Relaxed structures from a DFT study of the aqueous cleavage of the Sc-N bond of ScF2(H2O)-NHSc(OH)2(H2O) (a cluster model of ScN) by HF with H3O⁺; 3 further explicit waters, its parts already together

They can include metastable forms and fragments. Learned potentials proposed many of the starting structures.

The reactants' complex (3 F, 17 H, 1 N, 8 O and 2 Sc atoms, charge +1, singlet), relaxed in B3LYP-D4 in a continuum of water:
31
pbc="F F F"
O 0.838 -1.835 -1.664
Sc -0.205 -0.202 -1.303
O 0.525 0.826 -3.088
O -1.43 -0.965 0.313
N 1.298 0.551 0.089
Sc 1.789 -0.73 1.775
O 2.498 -2.157 0.277
F 3.488 -0.849 2.658
F 0.278 -1.909 2.136
F -0.92 2.049 3.062
O -1.368 1.683 -1.082
O 1.166 0.81 3.108
O -1.915 -0.859 -2.608
O -2.505 1.273 1.282
H 0.623 -2.571 -2.253
H 1.346 0.546 -3.524
H 3.421 -2.116 -0.016
H -0.922 -1.435 1.017
H 1.01 1.473 0.432
H 0.472 1.791 -3.184
H 1.913 -2.136 -0.556
H 2.153 0.719 -0.453
H -1.941 -0.245 0.774
H -1.899 1.701 -0.237
H -1.967 1.953 -1.795
H 0.264 1.345 3.095
H 1.542 0.876 3.999
H -2.483 -1.578 -2.285
H -1.741 -1.057 -3.543
H -1.906 1.61 2.032
H -3.422 1.44 1.544

An intermediate (3 F, 17 H, 1 N, 8 O and 2 Sc atoms, charge +1, singlet), relaxed in B3LYP-D4 in a continuum of water:
31
pbc="F F F"
O 0.825 -1.804 -1.317
Sc -0.37 -0.244 -1.438
O 0.453 0.494 -3.337
O -1.716 -0.821 0.171
N 0.905 0.9 -0.134
Sc 1.279 0.12 1.912
O 2.385 -1.474 0.779
F 2.952 1.09 2.193
F -0.091 -1.365 2.066
F -0.013 1.462 2.592
O -1.648 1.606 -1.559
O 1.854 -0.745 3.932
O -1.921 -1.158 -2.779
O -2.214 1.724 1.099
H 0.743 -2.681 -1.716
H 1.35 0.24 -3.61
H 3.28 -1.252 0.481
H -1.168 -1.169 0.933
H 0.577 1.866 -0.045
H 0.339 1.423 -3.594
H 1.862 -1.702 -0.053
H 1.822 0.968 -0.586
H -2.158 -0.025 0.549
H -1.951 1.862 -0.651
H -2.444 1.573 -2.113
H 1.213 -1.223 4.481
H 2.419 -0.247 4.543
H -2.528 -1.823 -2.417
H -1.679 -1.466 -3.667
H -1.427 1.713 1.701
H -2.93 2.158 1.586

The products' complex (3 F, 17 H, 1 N, 8 O and 2 Sc atoms, charge +1, singlet), relaxed in B3LYP-D4 in a continuum of water:
31
pbc="F F F"
O -1.36 -0.935 -3.093
Sc -1.261 -0.579 -0.882
O -2.077 -2.676 -0.928
O 0.786 -1.326 -1.046
N -3.455 0.067 -1.033
Sc 2.471 1.274 1.537
O 1.521 2.151 -0.199
F 2.34 -0.613 0.848
F 2.388 2.844 2.7
F 4.188 1.671 0.715
O -0.711 1.319 -1.116
O 0.425 0.883 2.266
O -1.219 -0.726 1.094
O 3.373 0.248 3.315
H -1.24 -1.816 -3.481
H -1.855 -3.277 -0.198
H 1.426 -1.065 -0.318
H 1.257 -1.224 -1.887
H -4.11 -0.709 -0.907
H -2.098 -3.221 -1.73
H -1.277 2.05 -1.397
H -3.677 0.491 -1.938
H 3.877 0.767 3.963
H 0.619 1.832 -0.575
H -0.894 -0.317 -3.679
H -3.692 0.765 -0.322
H -0.23 0.242 1.825
H 2.076 2.389 -0.957
H -1.361 -1.542 1.594
H -0.095 1.613 2.634
H 3.862 -0.582 3.197

The reactants' complex (3 F, 17 H, 1 N, 8 O and 2 Sc atoms, charge +1, singlet), relaxed in B3LYP-D4 in a continuum of water:
31
pbc="F F F"
O 0.521 -1.32 -1.962
Sc -0.394 0.367 -1.496
O -2.042 0.256 -3.01
O -1.856 -0.474 -0.133
N 1.033 0.718 0.09
Sc 1.172 -0.806 1.671
O -0.08 0.637 2.739
F 2.951 -0.333 2.284
F -0.409 -2.001 1.376
F -2.087 1.533 1.479
O -1.329 2.3 -0.84
O 2.019 -2.04 0.055
O 1.217 -1.997 3.58
O 0.582 1.597 -3.024
H -0.376 0.372 3.623
H -2.767 -0.379 -2.889
H 0.316 -1.952 -2.664
H -1.429 -1.188 0.411
H 0.889 1.64 0.511
H -1.84 0.262 -3.959
H -0.892 1.023 2.265
H 1.964 0.761 -0.34
H -2.101 0.229 0.537
H -1.676 2.176 0.096
H -2.07 2.639 -1.367
H 2.952 -1.896 -0.164
H 1.495 -1.866 -0.796
H 1.79 -1.764 4.327
H 0.42 -2.399 3.959
H 1.438 1.338 -3.402
H 0.589 2.565 -2.957
